Calculated properties

TiTa2NbC4 (space group R3m), neutral C vacancy (next to 6 Ta), supercell of 32 atoms / DFT-PBE / average outward displacement of the defect's nearest neighbors 0.034 angstrom / largest displacement of a host atom 0.047 angstrom
Cd3ZnSe2Te2 (space group P3m1), neutral Te on the Se site (next to 3 Cd and 1 Zn), supercell of 32 atoms / DFT-r2SCAN / average outward displacement of the defect's nearest neighbors 0.124 angstrom / largest displacement of a host atom 0.130 angstrom
TiNbSi4 (space group F222), neutral Si on the Nb site, supercell of 36 atoms / DFT-PBE / average outward displacement of the defect's nearest neighbors 0.018 angstrom / largest displacement of a host atom 0.080 angstrom
LaYNb2O8 (space group C2), neutral Nb vacancy (site 2 of 2), supercell of 24 atoms / DFT-PBEsol / average outward displacement of the defect's nearest neighbors 0.321 angstrom / largest displacement of a host atom 0.453 angstrom
HfZrGe2O8 (space group C2), neutral Hf on the Ge site (site 2 of 2), supercell of 24 atoms / DFT-r2SCAN / average outward displacement of the defect's nearest neighbors 0.176 angstrom / largest displacement of a host atom 0.180 angstrom
Sn2GeSeTe2 (space group P3m1), neutral Ge vacancy, supercell of 24 atoms / DFT-r2SCAN / average outward displacement of the defect's nearest neighbors 0.032 angstrom / largest displacement of a host atom 0.388 angstrom
MgCdZn2S4 (space group Amm2), neutral Cd vacancy, supercell of 32 atoms / DFT-PBEsol / average outward displacement of the defect's nearest neighbors -0.161 angstrom / largest displacement of a host atom 0.167 angstrom
In2Ga2Se3Te (space group P3m1), neutral In-on-Ga antisite (next to 1 In and 3 Se), 32-atom cell / PBE+D3(BJ) / average outward displacement of the defect's nearest neighbors 0.125 angstrom / largest displacement of a host atom 0.161 angstrom
Mg2GeSiO6 (space group R3), neutral O vacancy (site 2 of 2), supercell of 40 atoms / DFT-PBEsol / average outward displacement of the defect's nearest neighbors -0.016 angstrom / largest displacement of a host atom 0.217 angstrom
HfZrCN (space group R3m), neutral N vacancy, 28-atom cell / DFT-PBE / average outward displacement of the defect's nearest neighbors 0.064 angstrom / largest displacement of a host atom 0.069 angstrom
AlB2-type HfB2 (space group P6/mmm), neutral Hf vacancy, 24-atom cell / DFT-PBEsol / average outward displacement of the defect's nearest neighbors -0.006 angstrom / largest displacement of a host atom 0.014 angstrom
NbVO5 (space group Cc), neutral O vacancy (site 4 of 5), supercell of 28 atoms / DFT-PBE / average outward displacement of the defect's nearest neighbors 0.146 angstrom / largest displacement of a host atom 0.291 angstrom